formula & symmetry & case & theory & remark & result \\
\hline
w-AlN & - & carbon dopant on an aluminum site, charge 0, spin 1/2, about Cs symmetry, nucleus: Al with 4 N at 1.87 to 2.03 Å, 3.15 Å from the atom with the most spin & HSE06 & the isotropic part lacks core polarization & isotropic ²⁷Al hyperfine coupling a 84.3 MHz; axial ²⁷Al hyperfine coupling b (A∥ = a + 2b) 4.72 MHz \\
MoN(CO)* dissociation into MoN* and CO* on Mo(110) & - & - & r2SCAN+rVV10//rev-vdW-DF2 & the same calculation in rev-vdW-DF2 missed its lab check; the saddle is mainly another motion than the bond's breaking; the top lies below the separated reactants or products & activation barrier from the adsorbed reactant 0.51 eV \\
(310) twin in NiSi (MnP prototype) & - & - & PBEsol & not checked against measurements & work of separation 3.69 J/m² \\
bare CoSi$_2$(111) slab whose topmost trilayer is Si–Co–Si & - & O atom (bonded to C and Si, and to Si of the surface) of intact adsorbed SiMe3(OMe), surface coverage 0.91 nm⁻² & RPBE ΔSCF on r2SCAN+rVV10 geometries & its lab check passed, but had no case like this & core-level O 1s binding energy (from the Fermi level, calibrated to one measured line) 533.07 eV \\
pseudomorphic V on Nb(100) & - & - & r2SCAN+rVV10 & - & biaxial misfit strain (positive if stretched) (against its own bcc (100)) 10.7 % \\
SiO$_2$ (amorphous, dried, strained and exposed Si, free OH: 1.4/nm²) & - & surface Si atom (bonded to 3 O, and to F of the adsorbate; 1.2 Å below the adsorbate-free surface's top heavy atom) beside reacted HfF4 (split into F2Hf (on O) and 2 × F (on Si)), surface coverage 0.69 nm⁻² & r2SCAN on r2SCAN+rVV10 geometries & one small patch, and a learned potential made the glass; the surface is metastable, as it has a lower form; other products may be lower & Bader charge of Si (ground state) 3.24 e; Bader charge of Si (with the core hole, counting its charge) 3.52 e \\
gaseous Ni(OAc)2 & - & name: bis(acetato)nickel & PBE0-D3(BJ)//ωB97X-D3(BJ) & the singlet is spin-contaminated, so the true gap may differ much; a ground state's spin is unsure & electronic energy of the singlet relative to the triplet 0.04 eV \\
a-InGaZnO$_4$ (low density, 4.75 g/cc) & - & O atom (bonded to 2 Ga and 1 Zn at 1.83 to 2.05 Å), defect-free quenched configuration #6 & r2SCAN with semicore states & such values missed their lab check; a learned potential made the glass & quadrupole coupling C_Q of ¹⁷O 4.96 MHz \\
Al & Fm-3m & - & PBEsol on rescaled r2SCAN geometries & not checked against measurements & bulk ballistic conductance per area at 300 K (along [001]) 1.55 ×10¹⁵ S/m² \\
reaction BF$_2$I(g) + e⁻ → BFI(g) + F⁻(g) & - & - & ωB97M-V//ωB97X-D3(BJ) & not checked against measurements & thermochemical threshold energy at 0 K 3.83 eV \\
the gas-phase reaction HfI4 + Si(OCH3)(OSiH3)3 → Hf(CH3O)I3 + SiI(OSiH3)3 & - & second reactant: a molecular model of a methoxy group; surface modeled: silica & CCSD(T)//ωB97X-D3(BJ) & not checked against measurements & reaction enthalpy at 298 K 18.4 kJ/mol \\
neutral Sc atom interacting with a neutral Re atom in vacuum & - & lowest electronic state found, relative to the separated-atom limit & scalar-relativistic MP2 & not checked against measurements & interaction energy (0.9 Å apart) 214.6 eV \\
bulk InP (F-43m) in which 3.12% of the phosphorus sites are occupied by sulfur (impurity density 6.1×10²⁰ cm⁻³) & - & neutral dopants in a periodic supercell, lattice constants fixed at the undoped r2SCAN+rVV10 values, without SOC & TASK on r2SCAN geometries & the same calculation in HSE06 missed its lab check; the Fermi level is uncertain; the sampled k-points may miss some valleys & Fermi level above the valence band edge 2.534 eV; rise of the absorption edge 0.795 eV \\
gas-phase dissociative ionization e⁻ + In(MeCp)Me → InMe⁺ + MeCp + 2 e⁻ & - & - & B2GP-PLYP-D3(BJ)//ωB97X-D3(BJ) & not checked against measurements & thermochemical threshold energy at 0 K 8.51 eV \\
gas-phase ion-pair formation e⁻ + Sn(SiMe3)Cl3 → Sn(SiMe3)Cl2⁺ + Cl⁻ + e⁻ & - & - & ωB97M-V//ωB97X-D3(BJ) & not checked against measurements & thermochemical threshold energy at 0 K 7.10 eV \\
second transition state in the aqueous oxidation of the Si-Ge bond of Si(GeH3)(OH)2-GeH3 (a cluster model of SiGe) by H2O2 & - & 3 further explicit waters, etchant at 1 mol/L, multistep oxidation; at this point: Ge-O forms, Si-Ge breaks, O-O breaks and 2 H transfers & B3LYP-D4/C-PCM & - & Si-Ge distance (bond to the leaving group) 2.509 Å; magnitude of the imaginary frequency 444 cm-1 \\
gas-phase reaction Zr(NMe2)3(iPr-amd) → Zr(NMe2)3 + iPr-amd & - & iPr-amd: N,N'-diisopropylacetamidinato & ωB97M(2)//PBE0-D3(BJ) & not checked against measurements & bond dissociation enthalpy at 298 K 462.3 kJ/mol \\
5-layer stack of MoS2 in AbA BcB CbC BcB AbA stacking & - & site order: bottom to top, uppercase = anion & r2SCAN+rVV10 & not checked against measurements & mean electrostatic potential at layer 5's atoms minus layer 4's (from the bottom) 47.4 mV; electron transfer upward from layer 4 to layer 5 -1.70 ×10¹² cm⁻² \\
cubic NiAl intermetallic & Pm-3m, cubic & brittle cleavage parallel to the (100) crystallographic plane, complementary Ni- and Al-terminated surfaces, initial interplanar distance 1.43 Å at the cleavage plane & r2SCAN & r2SCAN probably overstates the clean faces' magnetism & largest atomic magnetic moment (at a rigid opening of 2.6 Å) 0.39 μB; largest atomic magnetic moment (at a rigid opening of 3.6 Å) 0.45 μB; largest atomic magnetic moment (rigidly separated, far apart) 0.46 μB \\
monoclinic ZrO2 & P21/c & Pb on Zr's site, in its lowest form at each charge & HSEsol & the supercell may bias an open shell's anisotropy; not checked against measurements & slope of the formation energy with tensile biaxial strain in the (001) plane (charge +1, Fermi level at the valence band top) -57 meV/%; slope of the formation energy with tensile strain under uniaxial stress along [100] (charge +1, Fermi level at the valence band top) -2 meV/% \\
hexagonal close-packed Tl & - & r²SCAN geometry & HSE06 + Boltzmann transport with a constant mean free path & the same calculation in r2SCAN missed its lab check & ordinary weak-field Hall coefficient at 295 K (negative if electron-like) (field along a) -1.35 ×10⁻¹⁰ m³/C; ordinary weak-field Hall coefficient at 295 K (negative if electron-like) (field along c) -1.75 ×10⁻¹⁰ m³/C; ordinary weak-field Hall coefficient at 295 K (negative if electron-like) (averaged over directions) -1.48 ×10⁻¹⁰ m³/C \\
gas-phase reaction ZnH(NiPr2) → ZnH(NHiPr) + propene & - & - & ωB97M(2)//PBE0-D3(BJ) & not checked against measurements & reaction enthalpy at 298 K 78.6 kJ/mol \\
WF$_6$ on 2×1-reconstructed Si$_{0.5}$Ge$_{0.5}$(100) with both atoms of each dimer capped by one Cl & - & molecular adsorption, coverage 0.82 nm⁻² & RPBE-D3//r2SCAN+rVV10 & not checked against measurements; one random arrangement of the alloy & adsorption energy (negative if bound) -0.17 eV \\
rutile TiO2 with 4 Hf for Ti in 8 formula units & - & one quasi-random cell, stress-free, space group Cm, the ideal rutile cell's axes a ≤ b, single domain at 0 K and fixed strain & PBEsol & the same calculation in r2SCAN+rVV10 missed its lab check; the cell is polar, so this may be a frozen ferroelectric's response; undoped rutile TiO2 comes out much too soft & mean static permittivity 79.3; static permittivity along a 58.3; static permittivity along b 58.3; static permittivity along c 121 \\